DFT results

GaGeIO6 (P312) | r²SCAN (remark: without LO-TO splitting) | highest zone-center phonon: 660 cm⁻¹
Si (C2/m), +4.5% (001) biaxial strain | spline MEAM (force field) | energy relative to the unstrained cell: 37.63 meV/atom | mean in-plane stress, positive in tension: 6.449 GPa